Computed values

Tl2MnCrCl6 in P2_1/c by r2SCAN+U => spin polarisation of a current along its best direction 0.0 %, largest altermagnetic splitting 0.00 eV, mean altermagnetic splitting 0.000 eV, lead of the best altermagnetic order over the best other -4.6 meV per magnetic atom
LiNiPd2 in P2/m by r²SCAN => density 8.69 g/cm³, energy above competing phases 89 meV/atom, cohesive energy 3.78 eV/atom, states at Fermi level 0.50 per eV per atom
copper ferrite in R3m by r²SCAN => energy of formation -1.3 eV per atom [experiment: CuFe2O4 (phase not stated): formation enthalpy = -230.69 kcal/mol (single crystal, 298 K)]
CsPbZrF7 in Cmcm by r²SCAN => energy of formation -3.4 eV per atom
RbSbS2 in P-1 by r2SCAN+rVV10 => density 3.85 g/cm³, energy above competing phases -34 meV/atom, cohesive energy 3.32 eV/atom
K2Sr3O4 in P-3m1 by r²SCAN => net moment 0.0 μB per atom
USbS in I4/mmm by PBE => largest atomic moment 2.28 μB, magnetisation 0.00 T, size of the spin polarisation at Fermi level 0.0 %, lead of parallel spins over the best other order -13 meV per magnetic atom
Si2H6BrCl in Cm by r2SCAN+D4 => net moment 0.0 μB per atom